Computed values

Task: estimate the RPBE result for an ordered alloy with Mo on 1 of 8 Ti sites in TiN (Fm-3m) (neutral Ti7MoN8 cell of symmetry Fm-3m, in tension along [100], other stresses relaxed).
Answer: true stress at 1% elongation 4.83 GPa, true stress at 2.5% elongation 11.0 GPa, true stress at 5% elongation 19.0 GPa, true stress at 7.5% elongation 24.2 GPa, true stress at 10% elongation 27.1 GPa and true stress at 12.5% elongation 28.2 GPa

Q: What does GGA-PBEsol give for cubic BaZrO3 (barium zirconium oxide) (Pm-3m) (cubic perovskite, uniaxial tensile stress along [111], all other stress components zero) (remark: past the first instability in r2SCAN)?
A: The true stress at 22.5% elongation is 36.2 GPa, the true stress at 25% elongation is 38.9 GPa, the true stress at 27.5% elongation is 41.5 GPa, the true stress at 30% elongation is 43.8 GPa, the true stress at 32.5% elongation is 45.9 GPa and the true stress at 35% elongation is 47.8 GPa.

Task: estimate the GGA-PBEsol result for hexagonal WC (tungsten monocarbide) (P-6m2) (isostructural with WC, tensile axis [0001], superposed isotropic pressure held at 4 GPa, remaining stresses relaxed, stress and strain with respect to the hydrostatically compressed crystal) (remark: past the first instability in r2SCAN).
Answer: true stress at 15% elongation 94.0 GPa, true stress at 17.5% elongation 101.9 GPa, true stress at 20% elongation 107.1 GPa, true stress at 22.5% elongation 110.2 GPa, true stress at 25% elongation 111.9 GPa and true stress at 27.5% elongation 113.0 GPa

Task: estimate the GGA-PBEsol result for hexagonal MoP (molybdenum monophosphide) (P-6m2) (WC-type crystal, [0001] tensile test, cell otherwise free to relax) (remark: past the first instability in r2SCAN).
Answer: true stress at 32.5% elongation 49.7 GPa, true stress at 35% elongation 51.1 GPa, true stress at 37.5% elongation 51.7 GPa, true stress at 40% elongation 50.8 GPa and true stress at 42.5% elongation 47.7 GPa

Q: What does GGA-PBEsol give for cubic Ru (elemental ruthenium) (Fm-3m) (tensile loading in the [110] direction, uniaxial stress state)?
A: The true stress at 1% elongation is 5.00 GPa and the true stress at 2.5% elongation is 11.7 GPa.

Task: estimate the r²SCAN result for tetragonal ZrO2 (zirconium oxide) (P4_2/nmc) (tetragonal cell, [100] tension, otherwise stress-free) (remark: past the first instability in r2SCAN).
Answer: true stress at 32.5% elongation 27.9 GPa, true stress at 35% elongation 28.0 GPa, true stress at 37.5% elongation 27.8 GPa and true stress at 40% elongation 27.3 GPa

Q: What does r²SCAN give for an ordered alloy with Al substituting for 1 of 16 Ge atoms in Ge (germanium) (Fd-3m) (neutral Ge15Al supercell, space group F-43m, uniaxial tension along [111], all other stress components relaxed)?
A: The true stress at 1% elongation is 1.24 GPa, the true stress at 2.5% elongation is 3.10 GPa, the true stress at 5% elongation is 6.00 GPa, the true stress at 7.5% elongation is 8.72 GPa, the true stress at 10% elongation is 10.9 GPa and the true stress at 12.5% elongation is 12.8 GPa.

Q: What does GGA-PBEsol give for NbN (Fm-3m) (under a constant hydrostatic pressure of 4 GPa, in tension along [111], other stresses relaxed, stress and strain counted from the hydrostatic state) (remark: in r2SCAN the structure is unstable, or nearly so, even before it's strained)?
A: The true stress at 27.5% elongation is 66.8 GPa, the true stress at 30% elongation is 73.8 GPa, the true stress at 32.5% elongation is 80.6 GPa, the true stress at 35% elongation is 87.0 GPa, the true stress at 37.5% elongation is 92.8 GPa and the true stress at 40% elongation is 97.7 GPa.

Q: What does r²SCAN give for cubic RuAl (ruthenium monoaluminide) (Pm-3m) (tensile loading in the [210] direction, uniaxial stress state) (remark: past the first instability in r2SCAN)?
A: The true stress at 17.5% elongation is 30.5 GPa, the true stress at 19.1% elongation is 31.3 GPa, the true stress at 19.7% elongation is 31.4 GPa, the true stress at 20% elongation is 31.3 GPa, the true stress at 20.6% elongation is 30.5 GPa and the true stress at 21.2% elongation is 24.9 GPa.

Task: estimate the r²SCAN result for an ordered alloy with Bi on 1 of 16 Mo sites in Mo (Im-3m) (neutral Mo15Bi cell of symmetry Pm-3m, in tension along [100], other stresses relaxed).
Answer: true stress at 1% elongation 2.98 GPa, true stress at 2.5% elongation 7.11 GPa, true stress at 5% elongation 13.1 GPa, true stress at 7.5% elongation 17.7 GPa, true stress at 10% elongation 20.8 GPa and true stress at 12.5% elongation 22.1 GPa

Q: What does r²SCAN give for cubic Ni3Si (trinickel silicide) (Pm-3m) (L12, pulled along [111], free to relax laterally and in shear) (remark: past the first instability in r2SCAN)?
A: The true stress at 10% elongation is 26.4 GPa, the true stress at 12.5% elongation is 29.9 GPa, the true stress at 15% elongation is 32.3 GPa, the true stress at 17.5% elongation is 33.7 GPa, the true stress at 20% elongation is 34.4 GPa and the true stress at 22.5% elongation is 34.3 GPa.

Q: What does RPBE give for NbAl3 (I4/mmm) (D022 structure, under a constant hydrostatic tension of 2 GPa, in tension along [100], other stresses relaxed, stress and strain counted from the hydrostatic state)?
A: The true stress at 13.8% elongation is 19.4 GPa.